crystal, symmetry, functional, remark, top zone-centre optical mode [cm⁻¹]
CsIO3 (cesium iodate), R3m, PBEsol, without LO-TO splitting, 725